Simulation summary

## MoNa2F8 (P1)
r2SCAN results
mean Bader atomic volume of sodium: 8.5 Å3
mean Bader atomic volume of molybdenum: 7.4 Å3
mean Bader atomic volume of fluorine: 14.1 Å3